Calculated properties

At the DFT (r2SCAN) level, In7 La3 Ni2(151) (Cmmm, orthorhombic) (spin-paired calculation) shows an E_vac − E_F of 3.59 eV.

According to DFT (r2SCAN), the (011) surface of YTaN2 (Pnma) has an E_vac − E_F of 2.42 eV.

At the DFT (r2SCAN) level, the (310) surface of Zr5N4 (I4/m) shows an E_vac − E_F of 2.70 eV.

According to DFT (r2SCAN), Al1 Au2 Zr1(001) (Pmmn, orthorhombic) has an E_vac − E_F of 4.47 eV.

At the DFT (r2SCAN) level, the (20-23) facet of MnGe (manganese monogermanide) (P63/mmc, hexagonal) shows an E_vac − E_F of 4.51 eV.

According to DFT (r2SCAN), the (102) surface of ThRuSi2 (P21/m) has an E_vac − E_F of 3.85 eV.

According to DFT (r2SCAN), B2 C2 Th1(001) (P4/mbm, tetragonal) has an E_vac − E_F of 3.01 eV.

At the DFT (r2SCAN) level, the (103) surface of ZrTa2C3 (Immm) shows an E_vac − E_F of 3.31 eV.